Calculated properties

A vacancy on the Ti sublattice in antiferrodistortive SrTiO3 (charge -1, spin 1/2, about C1 symmetry, nucleus: Sr with 12 O at 2.49 to 2.90 Å, 2.49 Å from the atom with the most spin) was studied in HSE06 (remark: this charge is never the stable one; the state is in doubt; some of the distortion may be the host's own; the isotropic part lacks core polarization), where its isotropic HFC of ⁸⁷Sr equals 0.45 MHz and its axial part (A∥ − A_iso)/2 of the ⁸⁷Sr hyperfine interaction equals -0.33 MHz.